Computed values

At the r2SCAN level, the Σ5 (310)[001] symmetric tilt coincidence-site-lattice boundary in CsCl-type RhAl with Si occupying the Rh site (substitutional at a Rh site 2.1 Å from the GB plane, one solute per 0.84 nm²) (remark: not checked against measurements) shows a solute segregation energy, referenced to a substitutional site in bulk RhAl (negative values favour segregation) of -0.94 eV.